| crystal | symmetry | system | theory | computed minimum direct energy gap [eV] |
|---|---|---|---|---|
| triclinic C$_6$H$_{12}$N$_2$O$_4$ | P$\bar{1}$ | at 1 GPa | LDA | 3.151 |